{"compound": "V5Pd", "space_group": "P4/mmm", "system": "biaxial ε∥ = +0.8%, (001) plane", "method": "optB88-vdW", "average DOS within approximately ±0.2 eV of the Fermi level [states/eV per atom]": 1.164}
{"compound": "Rh4Ni5", "space_group": "I4/mmm", "method": "rMS-RPBEl", "average DOS within approximately ±0.2 eV of the Fermi level [states/eV per atom]": 1.198, "spin polarization around the Fermi energy [%]": -15.55, "largest on-site spin moment [Bohr magnetons]": 0.810}
{"compound": "YCo", "space_group": "P63/mmc", "method": "DFT (PBEsol)", "average DOS within approximately ±0.2 eV of the Fermi level [states/eV per atom]": 0.590, "mean magnitude of the group velocity on the Fermi surface [10⁵ m/s]": 4.525, "spin polarization around the Fermi energy [%]": 2.85, "largest on-site spin moment [Bohr magnetons]": 0.723}
{"compound": "V2PtPdGa2", "space_group": "P-6m2", "method": "HSE06 hybrid DFT", "remark": "not the ground state; doubtful", "average DOS within approximately ±0.2 eV of the Fermi level [states/eV per atom]": 0.557}
{"compound": "Mg2CdY3Cu3", "space_group": "Amm2", "system": "(001) plane strained biaxially by -2.25%, remaining dimensions unchanged", "method": "HISS", "average DOS within approximately ±0.2 eV of the Fermi level [states/eV per atom]": 0.595, "strain energy [meV atom⁻¹]": 10.39, "average in-plane stress (tensile positive) [GPa]": -3.591}
{"compound": "Zr2NiAsP", "space_group": "P63/mmc", "method": "vdW-DF3-opt2", "average DOS within approximately ±0.2 eV of the Fermi level [states/eV per atom]": 0.194}
{"compound": "GdCu2Ge2", "space_group": "I4/mmm", "method": "PBEsol+SOC", "average DOS within approximately ±0.2 eV of the Fermi level [states/eV per atom]": 0.294, "largest on-site spin moment [Bohr magnetons]": 6.736, "highest atom-resolved orbital moment mL in absolute value [Bohr magnetons]": 0.070}
{"compound": "Nb3B4", "space_group": "Immm", "method": "v2-sregTM", "average DOS within approximately ±0.2 eV of the Fermi level [states/eV per atom]": 0.294}
{"compound": "Nb3Co3Pt2", "space_group": "Pmm2", "method": "HSE06 hybrid DFT", "average DOS within approximately ±0.2 eV of the Fermi level [states/eV per atom]": 0.375, "spin polarization around the Fermi energy [%]": 6.34, "largest on-site spin moment [Bohr magnetons]": 2.215}
{"compound": "PbWS2Se2", "space_group": "P-3m1", "system": "lattice fixed to that of SnWS2Se2", "method": "r2SCAN+rVV10", "average DOS within approximately ±0.2 eV of the Fermi level [states/eV per atom]": 0.323}
{"compound": "VCu5", "space_group": "Cmmm", "system": "on the lattice of VIr5", "method": "DFT (PBEsol)", "average DOS within approximately ±0.2 eV of the Fermi level [states/eV per atom]": 0.770, "spin polarization around the Fermi energy [%]": 31.46, "largest on-site spin moment [Bohr magnetons]": 1.899}
{"compound": "NbCoSe2", "space_group": "P-4m2", "system": "(001) plane strained biaxially by +3.6%, remaining dimensions unchanged", "method": "rVV10", "average DOS within approximately ±0.2 eV of the Fermi level [states/eV per atom]": 0.831, "mean magnitude of the group velocity on the Fermi surface [10⁵ m/s]": 1.560, "spin polarization around the Fermi energy [%]": -4.11, "largest on-site spin moment [Bohr magnetons]": 0.884, "MAE per unit volume (positive for easy-axis anisotropy) [MJ/m³]": -0.289, "orbital moment m_orb of the most strongly magnetic element [Bohr magnetons]": 0.037}
{"compound": "Ni5CuGa4", "space_group": "P4/mmm", "system": "-2.4% biaxial strain in the (001) plane", "method": "DFT (PBEsol)", "average DOS within approximately ±0.2 eV of the Fermi level [states/eV per atom]": 0.473, "average in-plane stress (tensile positive) [GPa]": -1.942}
{"compound": "niccolite (NiAs)", "system": "biaxial ε∥ = +0.75%, (0001) plane", "method": "DFT (PBEsol)", "average DOS within approximately ±0.2 eV of the Fermi level [states/eV per atom]": 0.592, "mean magnitude of the group velocity on the Fermi surface [10⁵ m/s]": 5.326, "strain energy [meV atom⁻¹]": 1.119, "average in-plane stress (tensile positive) [GPa]": 1.760}
{"compound": "VFeCoNi", "space_group": "Pmmm", "method": "DFT-LDA", "average DOS within approximately ±0.2 eV of the Fermi level [states/eV per atom]": 0.896, "mean magnitude of the group velocity on the Fermi surface [10⁵ m/s]": 2.390, "spin polarization around the Fermi energy [%]": -13.69, "largest on-site spin moment [Bohr magnetons]": 1.174, "magnetocrystalline anisotropy energy E_MCA (positive favors an easy axis) [meV atom⁻¹]": -0.003, "MAE per unit volume (positive for easy-axis anisotropy) [MJ/m³]": -0.051}
{"compound": "BaSrRu2O6", "space_group": "Imm2", "method": "TASK", "average DOS within approximately ±0.2 eV of the Fermi level [states/eV per atom]": 0.273, "spin polarization around the Fermi energy [%]": -44.76, "largest on-site spin moment [Bohr magnetons]": 1.630}
{"compound": "Ga4NAs3", "space_group": "P3m1", "method": "r2SCAN+D3(BJ)", "average DOS within approximately ±0.2 eV of the Fermi level [states/eV per atom]": 0.059}
{"compound": "NpSbS", "space_group": "P4/nmm", "method": "r2SCAN meta-GGA", "average DOS within approximately ±0.2 eV of the Fermi level [states/eV per atom]": 0.145, "spin polarization around the Fermi energy [%]": 93.26, "largest on-site spin moment [Bohr magnetons]": 3.676}
{"compound": "TiAu4", "space_group": "I4/m", "system": "(001) plane strained biaxially by +2%, remaining dimensions unchanged", "method": "HSE06 hybrid DFT", "remark": "doubtful: the average over energy may be far from the value at the Fermi level itself, and can even change the other way", "average DOS within approximately ±0.2 eV of the Fermi level [states/eV per atom]": 0.321}
{"compound": "C40 VSi2", "space_group": "P6222", "system": "uniaxial ε_[0001] = +2%, ε⊥ = 0", "method": "TPSS", "average DOS within approximately ±0.2 eV of the Fermi level [states/eV per atom]": 0.609}
{"compound": "NbTaInC", "space_group": "P-3m1", "method": "DFT-LDA", "average DOS within approximately ±0.2 eV of the Fermi level [states/eV per atom]": 0.436}
{"compound": "Fe3Si", "space_group": "Fm-3m", "system": "uniaxial ε_[001] = +2.4%, ε⊥ = 0", "measured": "unstrained Fe3Si (Cu2MnAl type, Fm-3m): ordered moment = 2.15 μB (for Fe, Fe II site)", "method": "DFT-LDA", "average DOS within approximately ±0.2 eV of the Fermi level [states/eV per atom]": 1.099, "mean magnitude of the group velocity on the Fermi surface [10⁵ m/s]": 1.749, "spin polarization around the Fermi energy [%]": 25.44, "largest on-site spin moment [Bohr magnetons]": 2.372}
{"compound": "AgRu", "space_group": "P4/mmm", "method": "DFT (PBEsol)", "average DOS within approximately ±0.2 eV of the Fermi level [states/eV per atom]": 1.391, "mean magnitude of the group velocity on the Fermi surface [10⁵ m/s]": 3.702, "largest on-site spin moment [Bohr magnetons]": 0.001}
{"compound": "Ni3Si", "space_group": "Pm-3m", "system": "+2% biaxial strain in the (110) plane", "method": "DFT (PBEsol)", "average DOS within approximately ±0.2 eV of the Fermi level [states/eV per atom]": 0.572, "mean magnitude of the group velocity on the Fermi surface [10⁵ m/s]": 1.482, "strain energy [meV atom⁻¹]": 11.45, "average in-plane stress (tensile positive) [GPa]": 8.621}